When the second transition state in the aqueous cleavage of the Si-O bond of Si(OH)-O at a corner of the prism Si6O9, on the edge between its two triangles, whose other corners bear H (a cluster model of SiO2) by H3PO4 (3 further explicit waters, etchant at 1 mol/L, associative path; at this point: Si-O breaks and 2 H transfers) is calculated with B3LYP-D4/C-PCM, the Si-O distance (bond to the leaving group) is 1.993 Å and the magnitude of the imaginary frequency is 512 cm-1.

We ran PBE0-D3(BJ)//ωB97X-D3(BJ) on the ionizing electron–W(CO)5(N2) collision producing W(CO)4(N2) + CO⁺ + 2e in the gas phase (remark: not checked against measurements) and found that its thermochemical threshold energy at 0 K is 15.97 eV.

When a Ta-on-Ga substitution in cubic gallium monoarsenide (neutral, 2 unpaired electrons) is calculated with PBEsol (remark: from a small supercell, whose images affect the defect strongly), the distance from Ta to As (the 4 nearest As) is 2.50 Å and the stretching force constant between Ta and As (the 4 nearest As) is 9.5 eV/Å².

We ran r2SCAN+rVV10//rev-vdW-DF2 on the reaction MoO(NH)(OH)* → MoO(OH)* + NH* on Mo/N-terminated β-Mo2N(001) (remark: the same calculation in rev-vdW-DF2 missed its lab check) and found that its activation barrier from the adsorbed reactant is 0.86 eV.

We ran r2SCAN on r2SCAN+rVV10 geometries on intact adsorbed PhSH on non-crystalline SiO2 carrying 4.1 Si-CH3 terminations per nm² of surface (coverage 0.69 per nm²) (remark: one small patch, and a learned potential made the glass) and found that its shift of the vacuum level by the adsorbate (relative to the adsorbate-free surface) is 0.14 eV.

When polar orthorhombic (Pca21) ZrO2 with Sc on 6.25% of the cation sites and compensating vacancies on 1.56% of the O sites ((111) film at +2% biaxial strain, one quasi-random Zr30Sc2O63 cell, uniform polarization reversal with the polar and spacer layers swapping roles) is calculated with r2SCAN (remark: not checked against measurements), the switching barrier is 16.9 meV per formula unit, the energy of the reversed state relative to the start, with the dopants left in place is 4.5 meV per formula unit and the spontaneous polarization (half the charge switched along c) is 40.1 μC/cm².

When the gas-phase dissociative electron attachment e⁻ + NEt3 → NEt2 + C2H5⁻ (parent molecule: triethylamine) is calculated with B2GP-PLYP-D3(BJ)//ωB97X-D3(BJ) (remark: not checked against measurements), the thermochemical threshold energy at 0 K is 3.39 eV.

We ran rev-vdW-DF2 with HSE06 band edges on a Sn-on-Se substitution in monoclinic diarsenic triselenide (on the 4e site with 2 As neighbours at a mean 2.41 Å, with the pure elements as reservoirs) (remark: not checked against measurements) and found that its formation energy with Fermi level in mid gap is 0.95 eV and its most stable charge with Fermi level in mid gap is 0.00 e.